the Σ19 (532)[-111] symmetric tilt grain boundary in fcc Rh
functional: r2SCAN meta-GGA
remark: this method missed its lab check
specific grain boundary energy: 1.379 J m⁻²
V_xs/A: 0.26 Å

Σ29 (520)[001] symmetric tilt grain boundary in rock-salt TiN
functional: GGA-PBEsol
remark: not checked against measurements
interfacial energy of the grain boundary: 2.111 J m⁻²

the Σ31 (7-32)[11-2] symmetric tilt grain boundary in diamond-cubic Si
functional: GGA-PBEsol
remark: not checked against measurements; may depend on the cell's size
interfacial energy of the grain boundary: 0.689 J m⁻²

fcc Cu Σ25(710)[001] STGB
functional: RPBE
remark: the same calculation in r2SCAN missed its lab check; a lower structure may exist; may depend on the cell's size
interfacial energy of the grain boundary: 0.686 J m⁻²

Σ7 (111) twist grain boundary in fcc Ir
functional: RPBE
remark: the same calculation in r2SCAN missed its lab check
interfacial energy of the grain boundary: 0.813 J m⁻²

Σ73 (661)[1-10] symmetric tilt grain boundary in fcc Al
functional: RPBE
remark: the same calculation in r2SCAN missed its lab check
interfacial energy of the grain boundary: 0.367 J m⁻²

the Σ5 (310)[001] symmetric tilt grain boundary in L12 Al3Sc
functional: RPBE
remark: not checked against measurements
interfacial energy of the grain boundary: 0.813 J m⁻²

(112) twin–matrix interface in NiSi (structure type MnP)
functional: r2SCAN meta-GGA
remark: not checked against measurements
specific grain boundary energy: 0.905 J m⁻²
V_xs/A: 0.12 Å

Sigma 25 (710)[001] symmetric tilt CSL boundary in Fe (BCC)
functional: RPBE
remark: the same calculation in r2SCAN missed its lab check
interfacial energy of the grain boundary: 1.146 J m⁻²

asymmetric 26.5° grain boundary (7 -12 4)/(-13 -6 2) (Σ19) in bcc Mo
functional: r2SCAN meta-GGA
remark: not checked against measurements
specific grain boundary energy: 1.57 J m⁻²

[1-210](10-19) symmetric tilt GB (tilt axis, then GB plane) in hcp Ru
functional: r2SCAN meta-GGA
remark: this method missed its lab check
specific grain boundary energy: 1.806 J m⁻²
V_xs/A: 0.21 Å

the Σ37 (610)[001] symmetric tilt grain boundary in fcc Ag
functional: RPBE
remark: the same calculation in r2SCAN missed its lab check
interfacial energy of the grain boundary: 0.418 J m⁻²